{"formula": "(111) thortveitite-type Mg2As2O7 surface", "sg": "#12", "case": "terminated by O over O and Mg, from the bulk band edges", "xc": "r²SCAN", "ionization potential (IP) [eV]": 7.8}
{"formula": "(010) C-type Lu2Si2O7 surface", "case": "terminated by Lu over 2 O, from the bulk band edges", "xc": "HSE", "ionization potential (IP) [eV]": 6.6}
{"formula": "(110) Cs2PoI6 surface", "sg": "#225", "case": "terminated by half a layer of I over Cs2PoI2, from the bulk band edges", "xc": "r2SCAN+rVV10", "ionization potential (IP) [eV]": 6.3}
{"formula": "hexagonal Li2O2", "sg": "P63/mmc", "case": "(10-11) surface, ending in half a plane of Li over Li and O, from the bulk band edges", "xc": "HSE", "ionization potential (IP) [eV]": 4.5}
{"formula": "(11-20) SiP2O7 surface", "sg": "#176", "case": "terminated by half a layer of O over half a layer of O and O, from the bulk band edges", "xc": "r²SCAN", "ionization potential (IP) [eV]": 10.8}
{"formula": "(0001) Bi2GeS4 surface", "sg": "#166", "case": "terminated by S over Bi, from the bulk band edges", "xc": "r2SCAN+rVV10", "ionization potential (IP) [eV]": 6.1}
{"formula": "(11-20) ZnGa4As4S surface", "sg": "#160", "case": "terminated by ZnGa4As4S over ZnGa4As4S, from the bulk band edges", "xc": "r²SCAN", "ionization potential (IP) [eV]": 5.1}
{"formula": "lithium cerium phosphide Li2CeP2", "sg": "#164", "case": "(10-11) slab, terminated by Li over P, from the bulk band edges", "xc": "r²SCAN", "ionization potential (IP) [eV]": 4.5}
{"formula": "barium titanium sulfide Ba3TiS5", "sg": "#140", "case": "(101) slab, terminated by half a layer of S over Ba, from the bulk band edges", "xc": "r2SCAN+rVV10", "ionization potential (IP) [eV]": 5.2}
{"formula": "(101) Cs2PdI2Br4 surface", "sg": "#139", "case": "terminated by Cs over 2 Br, from the bulk band edges", "xc": "HSE", "ionization potential (IP) [eV]": 5.8}
{"formula": "(110) SrB4O7 surface", "sg": "#31", "case": "terminated by SrO over O, from the bulk band edges", "xc": "HSE", "ionization potential (IP) [eV]": 7.4}
{"formula": "(20-1) TiGeTe6 surface", "sg": "#12", "case": "terminated by Te over Te and Te, from the bulk band edges", "xc": "r2SCAN+rVV10", "ionization potential (IP) [eV]": 4.9}
{"formula": "beryllium selenide BeSe", "sg": "#136", "case": "(110) slab, terminated by half a layer of Be2Se2 over Be, from the bulk band edges", "xc": "HSE", "ionization potential (IP) [eV]": 6.4}
{"formula": "rubidium nickel bromide RbNiBr3", "sg": "#194", "case": "(21-30) slab, terminated by half a layer of Br over Br (out of RbBr), Rb (out of RbBr), half a layer of Br, 2 Ni, 2 Br, RbBr, RbBr, 2 Br and 2 Ni, from the bulk band edges", "xc": "r2SCAN+U+rVV10", "ionization potential (IP) [eV]": 6.6}
{"formula": "(103) Pr6N3S4Br surface", "sg": "#62", "case": "terminated by Br (out of SBr) over PrS, PrBr, S, S (out of SBr) and S, from the bulk band edges", "xc": "r²SCAN", "remark": "4f levels left out", "ionization potential (IP) [eV]": 5.1}
{"formula": "barium gallium selenide BaGa4Se7", "sg": "#7", "case": "(010) slab, terminated by half a layer of Se over BaGaSe, from the bulk band edges", "xc": "HSE", "ionization potential (IP) [eV]": 6.5}